Calculated properties

formula  case  functional  remark  result
thermal ALD of NiSi2 on Si-terminated NiSi2(111) using Ni(EtCp)2 and Si3H8 dosed in that order  doses: 10 Pa for 2 s then 100 Pa for 10 s, with 5 s purges  a mean-field microkinetic model on rev-vdW-DF2 (worse than guessing on published processes)  this model missed its lab check; growth from the precursor alone may be false; the model has no sink for the precursor's carbon, so any that stays limits growth; saturation is unsure, as dense layers rebuild the surface; unlimited, CVD-like growth from an endless supply of gas  net Ni gain per ALD cycle at a substrate temperature of 400 °C 830 atoms/nm²; net Si gain per ALD cycle at a substrate temperature of 400 °C 1700 atoms/nm²
Ni deposition on an Ni(111) substrate by thermal ALD with sequential exposures to NiCl2 and then SiH(CH3)3  doses: 10 Pa for 2 s then 100 Pa for 10 s, with 5 s purges  a mean-field microkinetic model on RPBE//rev-vdW-DF2 (worse than guessing on published processes)  this model missed its lab check; growth may be false or begin too cold, as the functionals may put it too far downhill; saturation is unsure, as dense layers rebuild the surface; self-limited growth, with solid C favoured; not yet steady  net Ni gain per ALD cycle at a substrate temperature of 300 °C 0.20 atoms/nm²; net Ni gain per ALD cycle at a substrate temperature of 400 °C 0.95 atoms/nm²
thermal ALD of NiSi on Ni/Si-terminated NiSi(010) (axes b < a < c) from Ni(Me-amd)2, then SiCl4, then H2  doses: 10 Pa for 2 s then 100 Pa for 10 s then 100 Pa for 10 s, with 5 s purges, Me-amd: N,N'-dimethylacetamidinate  a mean-field microkinetic model on RPBE//rev-vdW-DF2 (worse than guessing on published processes)  this model missed its lab check; may include a sideways shift of the top layer, which this method favours; growth from the precursor alone may be false; the precursor already loosens a ligand as it lands; the model has no sink for the precursor's carbon, so any that stays limits growth; saturation is unsure, as dense layers rebuild the surface; no growth of NiSi; that may be false, as this functional puts deposition too far uphill; not yet steady  net Ni gain per ALD cycle at a substrate temperature of 100 °C 0.048 atoms/nm²; net Si gain per ALD cycle at a substrate temperature of 100 °C 0.00 atoms/nm²